First-principles data

With PET-OMAD-S (machine-learned potential), we obtain for ZrVC2 (R-3m) (-3.6% uniaxial strain along [11-20]) an energy relative to the unstrained structure of 18.12 meV atom⁻¹ and a uniaxial stress (tension positive) of -15.44 GPa.